Computed values

formula & space group & method & result \\
\hline
tungsten mononitride & Pnma & r2SCAN & states at the Fermi level per eV per atom of its element (W 5d) 0.56; states at the Fermi level per eV per atom of its element (N 2p) 0.12 \\
NiCrP$_2$O$_8$ & P2$_1$/m & r2SCAN+U & log moment slope with log volume -0.14; hydrostatic bulk modulus 56.4 GPa \\
In$_5$Fe$_2$Zr$_4$ & P2/m & r2SCAN & plasma frequency 3.08 eV; rms Fermi velocity 4.08 ×10⁵ m/s; resistivity times mean free path 23.0 ×10⁻¹⁶ Ω m²; lowest plasma frequency 2.17 eV; highest plasma frequency 4.09 eV; resistivity times mean free path along best axis 14.1 ×10⁻¹⁶ Ω m² \\
LaHS & P6$_3$/mmc & r2SCAN & volume 18 Å³/atom \\